{"formula": "C8H6BrN3O2", "sg": "P-1", "case": "at 1 GPa", "xc": "r2SCAN+D3(BJ)", "remark": "without LO-TO splitting", "highest Γ-point phonon frequency [1/cm]": 3195}
{"formula": "Pb2HgSnTe4", "sg": "P2/m", "xc": "SevenNet-l3i5 (machine-learned potential)", "remark": "without LO-TO splitting", "highest Γ-point phonon frequency [1/cm]": 106}
{"formula": "tetragonal Ga4In3PtSr2", "sg": "P-4m2", "xc": "PBEsol", "remark": "without LO-TO splitting", "highest Γ-point phonon frequency [1/cm]": 205}
{"formula": "trigonal AlHf2MgNi4", "sg": "P-3m1", "xc": "MACE-MPA-0 (machine-learned potential)", "remark": "without LO-TO splitting", "highest Γ-point phonon frequency [1/cm]": 363}